Computed values

BaIrSiO6 (P312), under +6.75% shear between [0001] and [11-20] | r2SCAN | mean distance to the nearest neighbour: 1.899 Å | shortest distance from Ba to its first shell of neighbours: 2.607 Å | longest distance from Ba to its first shell of neighbours: 2.800 Å